Simulation summary

When MnCl₃ (No. 153) is calculated with rVV10 (remark: not the ground state), the largest atomic spin magnetic moment is 3.451 μ_B.
When Co₂SiO₄ (No. 121) is calculated with PBE, the largest atomic spin magnetic moment is 2.647 μ_B. Experimentally, Co2SiO4 (olivine, Pnma) has an ordered moment of 3.3 μB (for Co, neutron diffraction).
When an ultrathin sheet of Ge₂MoCrTe₆ is calculated with PBE, the largest atomic spin magnetic moment is 3.135 μ_B.
We ran r2SCAN on RbMnZn3F9 (P-6c2) and found that its largest atomic spin magnetic moment is 4.630 μ_B.
When TaTiV2O8 (Cm) (-2% biaxial strain in the (001) plane) is calculated with PBEsol, the largest atomic spin magnetic moment is 1.038 μ_B and the average in-plane stress (tensile positive) is -7.662 GPa.
When CdFeTe₂ (No. 115) is calculated with PBEsol, the largest atomic spin magnetic moment is 3.120 μ_B.
We ran PBEsol on NdFeNi₄ (No. 187) (external pressure of 12 GPa) and found that its largest atomic spin magnetic moment is 2.798 μ_B.
We ran PBEsol on Cd₂MnTe₃ (No. 8) and found that its largest atomic spin magnetic moment is 4.016 μ_B.